Simulation summary

Q: What does LDA give for Ag3Cu2NiSn2 (Pmm2)?
A: The density of states within about 0.2 eV of the Fermi level is 0.333 states/eV per atom.

Q: What does GGA-PBE give for As4Cs2GeZn3 (C222)?
A: The density of states within about 0.2 eV of the Fermi level is 0.130 states/eV per atom.

Task: estimate the LDA result for Li2FeTe2 (P-4m2) (-1% biaxial strain in the (001) plane) (remark: not the ground state).
Answer: density of states within about 0.2 eV of the Fermi level 0.957 states/eV per atom, spin polarisation near the Fermi level -96.17 % and largest spin moment on one atom 3.139 μB

Task: estimate the GGA-PBEsol result for HfNb3 (P2/m).
Answer: density of states within about 0.2 eV of the Fermi level 1.413 states/eV per atom

Q: What does GGA-PBEsol give for IrZr2 (I4/mcm) (-0.5% (001) biaxial strain)?
A: The density of states within about 0.2 eV of the Fermi level is 1.153 states/eV per atom, the energy relative to the unstrained cell is 0.938 meV/atom and the mean in-plane stress, positive in tension is -1.524 GPa.

Q: What does GGA-PBEsol give for Bi2Ni3Sn2 (Cm) (-1% (010) biaxial strain) (remark: doubtful: the k-mesh, or the interpolation on it, may be too coarse)?
A: The density of states within about 0.2 eV of the Fermi level is 0.430 states/eV per atom.

Q: What does PBEsol+SOC give for CdZr3 (Pm-3m) (keeping the Zr3Al lattice)?
A: The density of states within about 0.2 eV of the Fermi level is 0.897 states/eV per atom and the mean Fermi velocity is 2.978 10⁵ m/s.

Q: What does r²SCAN give for Cl4CuI2Sr2 (I4/mmm) (under 4.5 GPa)?
A: The density of states within about 0.2 eV of the Fermi level is 0.215 states/eV per atom.

Q: What does r²SCAN give for Hf2MoN4Ti (P4mm) (under 6 GPa)?
A: The density of states within about 0.2 eV of the Fermi level is 0.457 states/eV per atom.

Task: estimate the GGA-PBE result for a two-dimensional structure of NbPdSe6Ta (under an in-plane biaxial strain of +1.2%).
Answer: density of states within about 0.2 eV of the Fermi level 0.143 states/eV per atom, energy relative to the unstrained cell 3.114 meV/atom and mean in-plane stress, positive in tension 1.061 N/m

Q: What does GGA-PBE give for O5Rb2Sn2 (P4/mmm)?
A: The density of states within about 0.2 eV of the Fermi level is 0.102 states/eV per atom.

Q: What does GGA-PBE give for HfS4Sn (Cmmm) (+1% (001) biaxial strain) (remark: doubtful)?
A: The density of states within about 0.2 eV of the Fermi level is 0.067 states/eV per atom.

Task: estimate the r²SCAN result for a sheet of WPt2S6.
Answer: density of states within about 0.2 eV of the Fermi level 0.600 states/eV per atom

Task: estimate the TPSS result for As2RuSn (R3m) (under 2 GPa).
Answer: density of states within about 0.2 eV of the Fermi level 0.585 states/eV per atom and mean Fermi velocity 4.777 10⁵ m/s

Task: estimate the GGA-PBE result for ordered Hf0.6Zr0.4C (R-3m) (-1% strain applied along the [0001] axis).
Answer: density of states within about 0.2 eV of the Fermi level 0.140 states/eV per atom, energy relative to the unstrained cell 1.671 meV/atom and uniaxial stress, positive in tension -4.199 GPa

Q: What does GGA-PBE give for Co2Ni2Al3 (R-3m) (+2.4% biaxial strain in the (0001) plane, other dimensions held)?
A: The density of states within about 0.2 eV of the Fermi level is 1.083 states/eV per atom, the spin polarisation near the Fermi level is -41.63 % and the largest spin moment on one atom is 1.028 μB.